{"formula": "monoclinic Ho2MnSi2", "sg": "C2/m", "xc": "r2SCAN", "transmittance of daylight through a film 200 nm thick [%]": 0.00, "plasmonic quality −ε1/ε2 at 555 nm": 0.00, "reflectance at 555 nm [%]": 47, "contrast of the reflectance between polarisations at 555 nm [points]": 8}